First-principles data

r2SCAN+rVV10 predicts that trigonal PdZrMoSe6 [P3m1] has a formation energy of -0.73 eV/atom.
HSE06 gives rhombohedral Al6Si5 [R-3c] (+2% [0001] uniaxial strain) a volume of 19.3 Å³/atom.